DFT results

Within GGA-PBEsol, monoclinic Se1 Te11 (C2) (-1% biaxial strain in the (001) plane) (remark: doubtful: the gap is so narrow that the bands may be crossed or inverted) is found to have a computed lowest direct band-gap energy E<sub>dir</sub> of 0.031 eV.

tetragonal Al4 P1 Sb3 (P-4m2) was studied in HSE06@PBE, where its computed lowest direct band-gap energy E<sub>dir</sub> equals 1.403 eV.

PbSnO2 (P4mm) was studied in optB88-vdW, where its computed lowest direct band-gap energy E<sub>dir</sub> equals 2.129 eV.

Within HSE06 hybrid DFT, orthorhombic O6 Si2 Zr1 (C222) is found to have a computed lowest direct band-gap energy E<sub>dir</sub> of 6.979 eV.

A free-standing 2D crystal of Sb1 Sc1 Se1 Te2 was studied in HSE06 hybrid DFT, where its computed lowest direct band-gap energy E<sub>dir</sub> equals 1.651 eV.

rhombohedral Al2 Bi1 La1 O6 (R32) (+2.25% shear strain between [1-100] and [0001]) was studied in HSE06 hybrid DFT (remark: doubtful: the cells may differ in a second way, such as a distortion that only some of them made, so their differences needn't come from the stated change), where its computed lowest direct band-gap energy E<sub>dir</sub> equals 4.222 eV.

wurtzite AlSb was studied in GW (G0W0@PBE), where its computed lowest direct band-gap energy E<sub>dir</sub> equals 1.583 eV. As measured, AlSb (phase not stated) has a smallest direct gap of 2.3 eV (0 K, at zone centre).

rhombohedral Ge1 Mg2 O6 Si1 (R3) (+2% biaxial strain in the (0001) plane) was studied in SCAN, where its computed lowest direct band-gap energy E<sub>dir</sub> equals 4.864 eV.

Within GW (G0W0@PBEsol), rhombohedral Hf1 O3 Sn1 (R-3) is found to have a computed lowest direct band-gap energy E<sub>dir</sub> of 4.599 eV.

Within optB88-vdW, monoclinic Cl3 Li2 N3 Na1 Sc3 (Cm) (+2.4% biaxial strain in the (010) plane, other dimensions held) is found to have a computed lowest direct band-gap energy E<sub>dir</sub> of 3.511 eV.

Within optB88-vdW, orthorhombic Ge2 Hf1 O8 Ti1 (Pmm2) is found to have a computed lowest direct band-gap energy E<sub>dir</sub> of 2.027 eV.

2H-SiC (P63mc) (started as wurtzite) was studied in HSEsol, where its computed lowest direct band-gap energy E<sub>dir</sub> equals 4.988 eV. In the lab, SiC (3C, F-43m) shows a smallest direct gap of 5.8 eV (X5v-X1c critical point transition, assigned with band calculation, reflectivity).